Simulation summary

compound & symmetry & method & result \\
\hline
trigonal PtCuSb2 & P-3m1 & DFT (LDA) & atomic volume 19.4 Å³ per atom \\
cubic Nb6IrAl & Pm-3 & DFT-HSE06 & density of electronic states g(E) within roughly 0.2 eV on either side of the Fermi level 0.668 states/eV per atom; Hill-averaged shear modulus GH 101.4 GPa; VRH-averaged elastic modulus E 261.9 GPa; elastic stiffness coefficient c11 399.2 GPa; elastic stiffness coefficient c12 114.6 GPa; elastic stiffness coefficient c44 80.59 GPa \\